Ru(0001), with a quarter layer of O in hcp hollows (2×2), C atom (in C3H7ClSi; bonded to 2 H, C and Si) of reacted Si(nPr)Cl3 (split into C3H7ClSi (on O and Ru) and 2 × Cl (on Ru)), coverage 0.99 per nm² by r2SCAN+rVV10 (remark: other products may be lower) => bond length d(C-H) 1.10 Å, length of the C–C bond 1.53 Å, bond length d(C-Si) 1.86 Å, height relative to the topmost heavy atom of the surface before adsorption 2.5 Å